DFT results

Task: estimate the r²SCAN+rVV10 on r²SCAN geometries result for one impact of a neutral 5 eV Cl atom on rearranged a-Si3N4 slab with NH2 and NH species (impacting along the normal, in-plane distances 1.12 Å from N (4.2 Å below the top) and 0.41 Å from Si (5.2 Å below the top), at 0 K, when the force on the projectile peaks) (remark: not checked against measurements; one trajectory, not a mean; a learned potential made the glass).
Answer: PE vs. resting slab + distant projectile 2.23 eV

Task: estimate the DFT-r2SCAN result for one impact of a neutral 50 eV Kr atom on Si(100)-(2×1) surface with all dimers doubly occupied by Cl (one per dimer atom) (along the normal, straight-in line passing 1.91 Å from Si (z = −1.2 Å) and 0.14 Å from Si (z = −2.5 Å), z from the top, slab at 0 K, when the projectile feels its largest force) (remark: not checked against measurements; one trajectory, not a mean).
Answer: PE vs. resting slab + distant projectile 17.97 eV

Task: estimate the PBEsol on r²SCAN geometries result for one impact of a neutral 50 eV Ar atom on (0001) surface of α-quartz SiO2 with 9.7 geminal silanols per nm², after 6.3 OH/nm² have been substituted by F (incident along the normal, aimed at a point 0.1 Å from the highest Si atom, on a line that passes 1.10 Å from F 0.1 Å above the top and 1.50 Å from O 0.4 Å below the top, slab at 0 K, at the moment of the greatest force on the projectile) (remark: not checked against measurements; one trajectory, not a mean).
Answer: PE vs. resting slab + distant projectile 17.98 eV

Q: What does PBEsol on r²SCAN geometries give for one impact of a neutral 25 eV O atom on bare monoclinic HfO2(-111) slab (impacting along the normal, in-plane distances 0.80 Å from O (1.2 Å below the top) and 1.59 Å from Hf (1.2 Å below the top), at 0 K, when the force on the projectile peaks) (remark: not checked against measurements; one trajectory, not a mean)?
A: The PE vs. resting slab + distant projectile is 6.51 eV.